DFT results

PBEsol on r2SCAN+rVV10 geometries run on slab model of the tetragonal HfO₂ (110) surface (P42/nmc, free-standing, 6 cation layers), indexed with a = 3.6 Å, b = 3.6 Å, c = 5.2 Å, no adsorbates, symmetry imposed (remark: not checked against measurements; keeps its phase only while its symmetry is held) finished: surface formation energy (mean of both faces) = 1.92 J m-2, energy with respect to the bulk monoclinic (P21/c) phase = 655.2 meV per cation, magnitude of the vacuum-level step across the film = 0.00 eV
HSE06 on r2SCAN+rVV10 geometries run on unsupported (100) nanosheet comprising 6 cationic layers of orthorhombic Pca21-ZrO₂, polar axis along c, 1 HCl adsorbed on each surface per 26 Å² cell (remark: not checked against measurements) finished: surface formation energy (mean of both faces, relative to the crystal and free HCl at 0 K) = 0.53 J m-2, total energy referenced to the bulk monoclinic (P21/c) crystal and isolated HCl molecules at T = 0 K = 204.4 meV per cation, polymorph energy of the bulk from which the slab was cut, measured from the monoclinic (P21/c) bulk = 62.7 meV per cation, adsorption energy per HCl relative to the bare film (negative if favorable) = -1.356 eV